rutile SnO2, pair made of aluminum on the tin site and aluminum on the tin site, charge 0, spin 1, about C1 symmetry, nucleus: Sn with 6 O at 2.02 to 2.26 Å, 4.86 Å from the atom with the most spin by HSE (remark: the isotropic part lacks core polarization) → isotropic component of the tin-119 hyperfine tensor 50.7 MHz, axial component b of the tin-119 hyperfine tensor (A∥ = A_iso + 2b) 2.57 MHz